Simulation summary

formula  space group  case  functional  result
(100) tetragonal RhCu surface  I41/amd  film 11.1 angstroms in thickness  r²SCAN  near-Fermi-level density of states (DOS, window half-width ≈ 0.2 eV) 1.194 states/eV per atom
rutile VO2  P42/mnm  Co substituting for vanadium, doped with 25% cobalt  GGA-PBEsol  length of lattice vector a 4.491 Å; lattice constant c 2.769 Å; doped-site bond distance d_avg, averaged over the 6 nearest neighbours 1.891 Å; per-atom volume change ΔV/V_0 -3.128 %
BeZnS2  -  (11-20) slab, around 7 Å thick, {110} surface in the parent cubic setting, substitutional Se on the outermost S sites  TASK  electron affinity 2.21 eV
trigonal In6P4AsSb  P3m1  -  HSE12  calculated HOMO-LUMO energy gap ΔE_HL 0.079 eV
(10-10) hexagonal Ti6ZnAs2 surface  P-62m  film 11.9 angstroms in thickness  HSE12s  near-Fermi-level density of states (DOS, window half-width ≈ 0.2 eV) 0.678 states/eV per atom
(110) tetragonal PdAl4Si surface  I41/amd  film 6.3 angstroms in thickness  LDA  work function φ 4.45 eV
tetragonal LaTi2Ir2  I4/mmm  neutral antisite Ir on the Ti sublattice, supercell size: 25 atoms  r²SCAN  average outward breathing displacement of the defect's nearest neighbours 0.139 Å; displacement d_max of the most displaced host atom 0.141 Å
(100) tetragonal Be4B surface  P4/nmm  film 5.0 angstroms in thickness  GGA-PBEsol  surface energy per unit area 2.28 J/m²
triclinic SrCuO4  P-1  -  SevenNet-0 (machine-learned potential)  shear modulus (VRH average) 15.73 GPa; Young's modulus (Voigt–Reuss–Hill average) 42.55 GPa; maximum zone-centre phonon frequency ω_max of the modelled cell 1043 cm⁻¹; Voigt-Reuss-Hill Poisson ratio ν_VRH 0.353; polycrystalline longitudinal sound velocity 3.991 km s⁻¹; isotropic aggregate V_S 1.904 km s⁻¹
(11-20) hexagonal KTe surface  P63/mmc  film 13.9 angstroms in thickness  HSE06  electron affinity 2.80 eV
cubic Ca6NbO8  Fm-3m  neutral Ca monovacancy, 30-atom supercell, referenced to the pure elements  SevenNet-l3i5 (machine-learned potential)  energy of formation 0.86 eV
(110) tetragonal TiRu2Pt2Al3 surface  P4mm  film 4.4 angstroms in thickness  HSE06  work function φ 4.62 eV